{"compound": "Ti4Zr2C5", "space_group": "R-3m, No. 166", "system": "neutral Ti on the Zr site (Ti_Zr), 33-atom supercell, referenced to the pure elements", "method": "PET-OMat-S (machine-learned potential)", "formation energy [eV]": 0.7}
{"compound": "Cs2TeCl4I2", "space_group": "I4/mmm", "system": "neutral Te vacancy, 36-atom cell, from the pure elements", "method": "PET-OMat-S+D3(BJ) (machine-learned potential)", "formation energy [eV]": 4.7}
{"compound": "Zr2Ti3NbN6", "space_group": "P3m1", "system": "neutral Nb-on-Ti antisite (site 3 of 3), 48-atom cell, from the pure elements", "method": "r2SCAN+D3(BJ)-ATM", "formation energy [eV]": 1.4}
{"compound": "Hg6ZnSe3Te4", "space_group": "Cm, No. 8", "system": "neutral Se on the Hg site (Se_Hg) (site 5 of 6), 42-atom supercell, referenced to the pure elements", "method": "r2SCAN meta-GGA", "formation energy [eV]": 1.4}